Simulation summary

| Formula | Space group | Case | Functional | Remark | Result |
|---|---|---|---|---|---|
| Si(100)-(2×1), with one NH2 and one H on each dimer, and every NH2 on the same side of the row | - | etch step (*Si)2(*SiH)Si(NH2) + HF(g) → (*Si)2(*SiH)SiF + NH3(g) (HF replacing NH2), 1.18 nm² cell | HSE06-D3(BJ)//r2SCAN+rVV10 with a ωB97M-V cluster correction | r2SCAN+rVV10 missed its lab check on barriers | activation energy E$_{a}$ with respect to the adsorbed reactant state 0.39 eV; TS energy relative to isolated reactants -0.30 eV; reverse barrier from the adsorbed products 0.85 eV |
| In-Ga-Zn oxide (amorphous, 1:4:1 metal atomic ratio) | - | Ga atom (bonded to 4 O at 1.82 to 1.93 Å), defect-free, melt-quenched sample 1 | HSE06 on r2SCAN geometries | such values missed their lab check; a learned potential made the glass | nuclear quadrupole coupling constant C_Q of ⁷¹Ga 10.6 MHz |
| [TeO(OH)$_{5}$]- (solvent: water) | - | singlet state, octahedral geometry | B3LYP-D4/C-PCM with 12 explicit outer waters | - | average Te=O bond length 1.884 Å; d$_{avg}$(Te–OH) 1.992 Å; avg. no. of H-bonds donated to outer H₂O 4.7; average number of hydrogen bonds accepted from outer-sphere water molecules 7.7 |
| gas-phase dissociative ionization e⁻ + Rh(Me-amd)(CO)2 → Rh(CO)2 + Me-amd⁺ (rearranged) + 2 e⁻ | - | Me-amd: N,N'-dimethylacetamidinato | B2GP-PLYP-D3(BJ)//ωB97X-D3(BJ) | not checked against measurements | E$_{th}$ (thermochemical, 0 K) 12.23 eV |
| gaseous GeCl3(OAc) | - | name: (acetato)trichlorogermane | ωB97X-D3(BJ) | - | smallest Cl–Ge–O valence angle 84 deg; ∠(Cl–Ge–O)_max 155 deg; bond angle ∠(O–Ge–O) 53 deg |
| La:ZrO$_{2}$ (polar Pca2_1, 12.5% cation substitution, dopants clustered on adjacent sites, compensating vacancies on 3.12% of O sites) | - | fully relaxed Zr$_{28}$La$_{4}$O$_{62}$ supercell | r2SCAN+rVV10 | the polar phase is strongly distorted | effective coordination of La atoms 6.8; mean interatomic distance from La to its bonded neighbors 2.405 Å; effective coordination of Zr atoms 6.4; mean interatomic distance from Zr to its bonded neighbors 2.142 Å; effective coordination of O atoms 3.2; mean interatomic distance from O to its bonded neighbors 2.156 Å |
| amorphous phase of InGaZnO$_{4}$ (270 K/ps quench) | - | O atom (bonded to 1 In and 2 Zn; 3.23 Å from the defect) at interstitial H (charge +1; as a hydroxyl; nearest metals In at 2.4 Å, In at 2.6 Å, Zn at 2.8 Å, Zn at 2.8 Å and Ga at 2.8 Å) | LAK on r2SCAN geometries | such values missed their lab check; a learned potential made the glass | ¹⁷O C_Q 4.91 MHz |
| amorphous Ga$_{2}$O$_{3}$ | - | Ga atom (bonded to 5 O at 1.86 to 1.97 Å), defect-free, melt-quenched sample 3 | HSE06 on r2SCAN geometries | such values missed their lab check; a learned potential made the glass | nuclear quadrupole coupling constant C_Q of ⁷¹Ga 15.8 MHz |
| amorphous Al$_{2}$O$_{3}$ with 7.2 OH/nm² | - | reaction O-H* + HfCp2Me2 → O-Hf(C5H5)2Me* + CH4 (HfCp2Me2 = bis(cyclopentadienyl)dimethylhafnium), in-plane cell area 1.11 nm², pressure of the gas 10 Pa | transition-state theory on optB88-vdW//r2SCAN+rVV10 | not checked against measurements; one patch of a glass that a learned potential made; the slab has a lower form | k$_{B}$ T² d ln k$_{des}$/dT for the gaseous product at 250 °C 0.14 eV; log10(k$_{des}$/s⁻¹) of the gaseous product at 250 °C 12.6 |
| BaF$_{2}$ (111) | - | reaction Ba(CH3)* + F* → Ba vacancy + BaF(CH3)(g) at a top Ba atom (originally bonded to 7 F), 1.48 nm² surface cell | HSE06-D3(BJ)//r2SCAN+rVV10 | not checked against measurements | energy cost of releasing the etch product from the surface into the gas phase 5.63 eV |
| amorphous ternary oxide containing indium and zinc in a mole ratio of 1 to 1 | - | In atom (bonded to 5 O; 3.80 Å from the defect) at an O vacancy (charge +2; the missing O was bonded to 1 In and 3 Zn; nearest metals Zn at 2.3 Å, Zn at 2.3 Å, Zn at 2.5 Å, In at 2.5 Å and Zn at 3.0 Å) | LAK on r2SCAN geometries | such values missed their lab check, which had only other elements; a learned potential made the glass | ¹¹⁵In quadrupole coupling C_Q (eQV_zz/h) -257 MHz |
| NH3 adsorbed on Ru(0001) precovered with 1.3 dmbd per nm² | - | 1.59 nm² cell, dmbd: 2,3-dimethylbutadiene | r2SCAN+rVV10//rev-vdW-DF2 | the same calculation in rev-vdW-DF2 missed its lab check on clean surfaces; the clean surface's cell may differ in width | change in adsorption energy relative to the clean surface (positive = weaker binding) 0.22 eV |
| nickel (111) surface with adsorbed NH | - | surface cell area 0.85 nm² | optB88-vdW//rev-vdW-DF2 | not checked against measurements | adlayer formation energy per adsorbate at 1.2/nm², with gaseous NH$_{3}$ and H$_{2}$ as reference states -0.26 eV; adlayer formation energy per adsorbate at 4.7/nm², with gaseous NH$_{3}$ and H$_{2}$ as reference states -0.21 eV; adlayer formation energy per adsorbate at 7.1/nm², with gaseous NH$_{3}$ and H$_{2}$ as reference states -0.02 eV; adlayer formation energy per adsorbate at 9.4/nm², with gaseous NH$_{3}$ and H$_{2}$ as reference states 0.09 eV |
| gas-phase dissociative ionization e⁻ + HfCl3(Me-amd) → HfCl3 + Me-amd⁺ (rearranged) + 2 e⁻ | - | Me-amd: N,N'-dimethylacetamidinato | PBE0-D3(BJ)//ωB97X-D3(BJ) | not checked against measurements | E$_{th}$ (thermochemical, 0 K) 13.25 eV |
| isolated neutral Cl–Pd diatomic system | - | lowest state found, a positive value means Pd is the positive end of the dipole | scalar-relativistic r2SCAN | - | μ(R = 0.25 Å) -1.06 D; μ(R = 0.3 Å) -0.87 D; μ(R = 0.35 Å) -1.25 D; μ(R = 0.4 Å) -1.94 D; μ(R = 0.45 Å) -1.92 D; μ(R = 0.5 Å) -1.55 D |
| NH$_{2}$-covered α-cristobalite SiO$_{2}$(101) (coverage 4.9 nm⁻²) | - | reaction N-H* + SiCl4 → N-SiCl3* + HCl (first ligand exchange), 1.63 nm² supercell | HSE06-D3(BJ)//r2SCAN+rVV10 | not checked against measurements; the surface is metastable, as it has a lower form | adsorption energy E$_{ads}$ of the reactant (negative = exothermic) -0.53 eV; ΔE$_{rxn}$ (separated reactants → separated products) -0.22 eV; overall reaction energy at the most favourable site found (isolated reactants → isolated products) -0.31 eV; pre-desorption reaction energy E$_{rxn}$ (vs. separated reactants) -0.42 eV; energy of desorption of the volatile reaction product 0.20 eV |
| gas-phase dissociative ionization e⁻ + SeMe(NCO) → Se(NCO)⁺ + CH3 + 2 e⁻ | - | - | CCSD(T)//ωB97X-D3(BJ) | not checked against measurements | E$_{th}$ (thermochemical, 0 K) 11.69 eV |
| Al in place of Hf paired with a vacancy of O at the 180° domain wall on (010) in polar orthorhombic (Pca21) Hf0.5Zr0.5O2 | - | with the tetragonal pattern kept and the polar layers in register, cations ordered in planes that alternate along c, charge +1, defect at (0, 0, 0) and (0.25, -0.25, -0.25) of the non-polar parent's cell, 3-fold O site, one defect per 53 Å² of wall | PBEsol on r2SCAN+rVV10 geometries | not checked against measurements; the wall slides freely from some places; the wall is held partway through a step, so it depends on the defects' spacing; uncorrected for its images' field, which can attract the wall | defect–domain-wall binding energy (positive = attractive) 0.239 eV |
| H atom transfer from adsorbed SiH$_{3}$OH to the Si-terminated (112) surface of tetragonal WSi$_{2}$, leaving SiH$_{2}$OH* | - | - | r2SCAN+rVV10//rev-vdW-DF2 | the same calculation in rev-vdW-DF2 missed its lab check | forward activation barrier from the adsorbed reactant 0.45 eV; saddle-point energy with respect to the gaseous reactant -0.27 eV |
| rhodium monosilicide | Pnma | isolated [010] wire in vacuum, 0.47 nm in diameter,, 4 atoms per unit cell, composition Rh$_{2}$Si$_{2}$ | RPBE on rescaled r2SCAN geometries | - | electronic density of states at the Fermi energy, N(E$_{F}$) 0.782 states/(eV atom) |
| ordered Ge$_{0.25}$Si$_{0.75}$ | P$\bar{4}$m2 | Sb$_\text{Si}$, ordered alloy, host site 2g (neighbors: 2 × Si, 2 × Ge, ⟨d⟩ = 2.38 Å), growth limit of lowest defect formation energy, μ − μ(element) = 0 eV for Sb and 0 eV for Si | r2SCAN with HSE06 band edges | not checked against measurements | defect formation energy at the valence band maximum (q = +1) 0.15 eV; formation energy with the Fermi level at midgap 0.61 eV |
| amorphous SiC:H with a hydrogen content of 42 at.% (simulation cell Si$_{40}$C$_{44}$H$_{60}$) | - | reaction Si-Si + NH3 → Si-NH2 + H-Si of one molecule with one Si-Si bond, for cleavage of one typical 2.33 Å bond between the Si under attack (bound to 1 H, 1 C, 2 Si) and the departing Si (bound to 3 C, 1 Si, at 99°, 103° and 114° to that bond) | rev-vdW-DF2 on r2SCAN+rVV10 geometries | barely checked against measurements; the glass is a bond-switching model; other bonds change too; probably about 0.2 eV too low, to judge by coupled cluster on molecules | barrier to reaction from the molecule's energetically most favourable state beside the bond 1.71 eV |
| gas-phase dissociative electron attachment e⁻ + Mo(EtCp)(CO)2(NO) → Mo(CO)2(NO)⁻ + EtCp | - | - | PBE0-D3(BJ)//ωB97X-D3(BJ) | not checked against measurements | E$_{th}$ (thermochemical, 0 K) 3.28 eV |
| SiH$_{2}$F* dissociation to SiHF* + H* over the hexagonal MoSi$_{2}$(10$\bar{1}$1) surface with Si termination | - | - | rev-vdW-DF2 | this method missed its lab check; the surface itself rearranges; a pose with a barely broken bond is lower | forward activation barrier from the adsorbed reactant 0.02 eV |